DFT results

HSE06+D3 run on tetragonal As₂O₃ (P4̄2₁c, no. 114) finished: computed band gap = 4.5 eV [experimental value: As2O3 (monoclinic, P21/c): band gap 4.0 eV]
r2SCAN run on orthorhombic ordered Mg₀.₅Zn₂.₅Ir (Pmm2, no. 25) finished: magnetic moment = 0.0 μB/atom
r2SCAN+U run on monoclinic V₂LiO₃ (C2/m, no. 12) finished: spin polarisation of a current along its best direction = 0.00 %, largest altermagnetic splitting = 0.00 eV, mean altermagnetic splitting = 0.000 eV
r2SCAN+U run on monoclinic FeNiSmCaO₆ (Pc, no. 7) (remark: 4f moments left out) finished: magnetic moment = 0.5 μB/atom
PBEsol run on Ti5B4S3 (P-6m2), (0001) surface finished: work function = 5.2 eV
r2SCAN run on cubic GaMn₃ (Pm3̄m, no. 221) finished: shear modulus = 49 GPa, Young's modulus = 121 GPa
r2SCAN+rVV10 run on monoclinic Zn₂RuRe₂P₃ (Pm, no. 6) finished: density = 10.15 g/cm³, energy above competing phases = 100 meV/atom, cohesive energy = 4.89 eV/atom, states at Fermi level = 0.27 per eV per atom
r2SCAN+rVV10 run on orthorhombic IrSn₂O₆ (Pbcn, no. 60) finished: magnetic moment = 0.0 μB/atom
r2SCAN+rVV10 run on trigonal GeC (P3̄, no. 147) (remark: the magnetic order is undecided) finished: magnetic moment = 0.0 μB/atom
a learned potential, on a structure that the potential relaxed and DFT didn't run on Cr3PdP4 (Pm) finished: volume by a learned potential, on a structure that it relaxed and DFT didn't = 12.89 Å³ per atom, formation energy by a learned potential, on a structure that it relaxed and DFT didn't = -0.473 eV per atom, energy above rivals by a learned potential, on a structure that it relaxed and DFT didn't = 54 meV per atom
r2SCAN+U run on cubic Ru₄Cu₃O₁₂ (Im3̄, no. 204) finished: magnetic moment = 0.4 μB/atom
r2SCAN run on trigonal Ti₆NH (P3̄1c, no. 163) finished: magnetic moment = 0.0 μB/atom
r2SCAN run on trigonal MgCa₂O₃ (P3̄m1, no. 164) finished: bulk modulus = 129 GPa
r2SCAN run on monoclinic MgY₂O₄ (P2₁/m, no. 11) finished: formation energy = -3.5 eV/atom
r2SCAN+U run on double perovskite TiMnLa₂O₆ finished: formation energy = -3.4 eV/atom
r2SCAN+rVV10 run on triclinic CdBr₂Cl₃ (P1̄, no. 2), (011̄) facet finished: surface energy = 0.2 J/m2